Formula, Symmetry, Case, Functional, Remark, Electron affinity (EA) [eV]
TlHCl2, P21/m, "sheet, 3 layers", SCAN+rVV10, -, 3.6
LiSrP, P63/mmc, "(11-20) surface, 8.7 Å film", HSE, -, 2.0
InSb2S4F, -, "Ge_Sb (5-fold site) in a sheet, 1 out of 8", GGA-PBEsol, doubtful, 5.2
ScBr3, "R-3, No. 148", "nanosheet, N = 3 layers", r2SCAN+D3(BJ), -, 4.2
(100) CoNa3O2 surface, "P42/mnm, No. 136", 4.6 Å thick, HSE, -, 1.2
(101) Pb2SeTe surface, "P4/nmm, No. 129", 8.4 Å thick, DFT-LDA, -, 3.9
(110) full-Heusler AuBa2Sb surface, -, 5.7 Å thick, r2SCAN+D3(BJ), -, 2.4
MgSO4, I41/amd, "(110) surface, 7.0 Å film", HSE, -, 2.2
(110) Sn2GeSi surface, "I-42d, No. 122", 6.4 Å layer with hydrogen surface passivation, r2SCAN+rVV10+SOC, -, 3.3
(100) TaFr2OCl5 surface, "I4mm, No. 107", 7.1 Å thick, HSE, -, 3.3
(100) SrTeF6 surface, "C2/m, No. 12", 8.9 Å thick, HISS+SOC, -, 1.9
GaAl2P3, C2221, "(110) surface, 10.4 Å film", r²SCAN, -, 4.6
(100) Ruddlesden–Popper TiLaNaO4 surface, -, 7.5 Å thick, HSE, -, 1.2
(11-20) Y2CF2 surface, "P-3m1, No. 164", 9.1 Å thick, HSE03+SOC, -, 1.7
(010) WScN3 surface, "P21/m, No. 11", 5.2 Å thick, r²SCAN, -, 3.0
(010) LiC2HO2 surface, "P-1, No. 2", 9.4 Å thick, r²SCAN, -, 3.1